Calculated properties

r²SCAN gives V_{O}–H_{i} in InGaZnO4 (IGZO) [No. 10] (with an ordered cation distribution, O site with local environment 1 Ga + 3 In, mean neighbour distance 2.15 Å, net spin moment 0 μB when the charge is +3 and 1 μB when it is +2, in a metastable geometry when it is +2) (remark: one charge is never the lowest (negative U); the pair isn't bound at some charges; such barriers missed their lab check, and real ones can be far lower) a ΔE_b for hole capture, q = +2 (classical, from potential energy curves along the configuration coordinate) of 0.16 eV.
HSE06 predicts that a Li_{Ga} center in GaN (gallium(III) nitride) (net magnetization 3 μB (q = +1), 2 μB (q = 0)) (remark: the same atoms are lower as another defect; the spin is unsure; from an extrapolated curve; such barriers missed their lab check, and real ones can be far lower) has a ΔE_b for hole capture, q = 0 (classical, from potential energy curves along the configuration coordinate) of 0.09 eV and a Marcus barrier for valence-band hole capture by the 0 charge state of 0.09 eV.
HISS gives N_{C}–H_{i} in 4H-silicon carbide (at a cubic (k) C lattice site, total spin moment 1 μB in the +1 charge state and 0 μB in the 0 charge state) (remark: one charge is never the lowest (negative U); such barriers missed their lab check, and real ones can be far lower) a ΔE_b for electron capture, q = +1 (classical, from potential energy curves along the configuration coordinate) of 1.30 eV, an electron capture barrier from Marcus theory (initial charge state +1) of 1.16 eV, a ΔE_b for hole capture, q = 0 (classical, from potential energy curves along the configuration coordinate) of 0.01 eV and a Marcus barrier for valence-band hole capture by the 0 charge state of 0.01 eV.
HISS gives an In_{Zr} center in m-zirconium oxide (net magnetization 2 μB (q = +1), 1 μB (q = 0)) (remark: the same atoms are lower as another defect; the carrier changes its orbital on the way; the host also self-traps holes; from an extrapolated curve; such barriers missed their lab check, and real ones can be far lower) a ΔE_b for hole capture, q = 0 (classical, from potential energy curves along the configuration coordinate) of 0.03 eV.
DD-r2SCAN gives a Re_{Si} center in beta-silicon nitride (spin state with total moment 0 μB for defect charge -1 and 1 μB for defect charge -2, metastable form of the defect at charge -1) (remark: one charge is never the lowest (negative U); such barriers missed their lab check, and real ones can be far lower) a ΔE_b for hole capture, q = -2 (classical, from potential energy curves along the configuration coordinate) of 1.46 eV and a Marcus barrier for valence-band hole capture by the -2 charge state of 1.25 eV.
r²SCAN gives an As_{O} center in monoclinic hafnium dioxide (at the O site with 3 Hf neighbors (average distance 2.08 Å), spin moment 0 μB in the +1 charge state and 1 μB in the 0 charge state) (remark: it has rearranged away from the named sites; a lower electronic state was found; one charge is never the lowest (negative U); from an extrapolated curve; such barriers missed their lab check, and real ones can be far lower) a ΔE_b for electron capture, q = +1 (classical, from potential energy curves along the configuration coordinate) of 0.01 eV.
HSE06 predicts that a Te_{O} center in beta-gallia (at the O site with 3 Ga neighbors (average distance 1.91 Å), spin moment 1 μB in the +5 charge state and 0 μB in the +4 charge state) (remark: it has rearranged away from the named sites; one charge is never the lowest (negative U); the same atoms are lower as another defect; an unsure charge correction; from an extrapolated curve; such barriers missed their lab check, and real ones can be far lower) has a ΔE_b for electron capture, q = +5 (classical, from potential energy curves along the configuration coordinate) of 0.80 eV.
DD-r2SCAN gives Pt_{Si}–Sn_{Si} in Si (silicon) (net magnetization 1 μB (q = +1), 0 μB (q = 0)) (remark: the spin is unsure; from an extrapolated curve; such barriers missed their lab check, and real ones can be far lower) a ΔE_b for hole capture, q = 0 (classical, from potential energy curves along the configuration coordinate) of 0.11 eV.